| Compound | Space group | Functional | Result |
|---|---|---|---|
| CsTi3O3 | C2/m | r²SCAN | volumetric mass density 3.16 g/cc; energy relative to the most stable decomposition products 110 meV per atom; cohesive energy per atom 5.62 eV atom⁻¹; DOS at the Fermi level 0.51 per eV per atom |
| Heusler Co2TaGa | - | r²SCAN | volumetric mass density 11.87 g/cc; energy relative to the most stable decomposition products -112 meV per atom; cohesive energy per atom 5.40 eV atom⁻¹; DOS at the Fermi level 0.18 per eV per atom |
| Sn2WO5 | P21/c | r²SCAN+rVV10 | volumetric mass density 6.36 g/cc; energy relative to the most stable decomposition products 29 meV per atom; cohesive energy per atom 5.59 eV atom⁻¹ |
| Cs4KAu4Br | P4/mmm, tetragonal | r²SCAN+rVV10 | volumetric mass density 6.72 g/cc; cohesive energy per atom 2.72 eV atom⁻¹ |
| Cs16Ag7Bi8InBr48 | R-3, rhombohedral | HSE | volumetric mass density 4.64 g/cc |
| ZnMo3F20 | P-1, triclinic | r²SCAN+U+rVV10 | volumetric mass density 3.83 g/cc; energy relative to the most stable decomposition products 52 meV per atom |
| ordered PdSb0.5AsP0.5 | P2_1, monoclinic | r²SCAN | volumetric mass density 7.55 g/cc; energy relative to the most stable decomposition products 83 meV per atom; cohesive energy per atom 3.61 eV atom⁻¹; DOS at the Fermi level 0.18 per eV per atom |
| Ti9CuC6Sb2 | C2/m, monoclinic | GGA-PBEsol | volumetric mass density 5.88 g/cc; energy relative to the most stable decomposition products -11 meV per atom; DOS at the Fermi level 0.40 per eV per atom |